compound	case	method	remark	solution energy (taking up monoclinic TaON and giving off monoclinic HfO2) [eV per Ta]	unsigned change in vacuum-level step relative to the undoped film [eV]
free-standing (101) slab of tetragonal (P42/nmc) HfO₂ with 6 cation layers	indexed on a 3.6 × 3.6 × 5.2 Å cell, bare, doped with 1 Ta for Hf and 1 N for O per 45 Å² cell, dopants in the middle layers	LDA on r2SCAN+rVV10 geometries	not checked against measurements; the doped film is only metastable	0.746	0.02